Calculated properties

| formula | symmetry | theory | heat of formation [eV atom⁻¹] |
|---|---|---|---|
| Hf6AlSiC4 | P-6m2, hexagonal | PBEsol | -0.91 |